Compound  Symmetry  Theory  Surface energy γ [J/m^2]
(100)-oriented tetragonal GaGe2Bi surface  I-42d  r²SCAN+rVV10  0.7